Computed values

## Ca2Cl3F [C2/m, No. 12]
HSE06 results
theoretical least direct gap: 6.48 eV

## ReLi2Br6 [R-3, No. 148]
HSE06 results
theoretical least direct gap: 2.79 eV